Computed values

La2MnRh3Sb4 (space group P-4m2) by r2SCAN meta-GGA → mean Bader basin volume (La) 22.9 Å³, mean Bader basin volume (Mn) 14.9 Å³, mean Bader basin volume (Rh) 21.6 Å³, mean Bader basin volume (Sb) 24.2 Å³
AlAsBr6 (space group C2/m) by r²SCAN+rVV10 → mean Bader basin volume (Al) 5.4 Å³, mean Bader basin volume (As) 17.8 Å³, mean Bader basin volume (Br) 38.7 Å³
C10H17BN4O5 (space group P21) by r²SCAN+rVV10 → mean Bader basin volume (C) 8.0 Å³, mean Bader basin volume (H) 5.2 Å³, mean Bader basin volume (B) 2.6 Å³, mean Bader basin volume (O) 16.1 Å³, mean Bader basin volume (N) 15.4 Å³
PdAgZn5 (space group Imma) by r2SCAN meta-GGA → mean Bader basin volume (Pd) 17.9 Å³, mean Bader basin volume (Ag) 19.5 Å³, mean Bader basin volume (Zn) 14.2 Å³